[DFT (r2SCAN)] Ba2AgF8 (Immm): mean atomic volume = 15.3 A^3/atom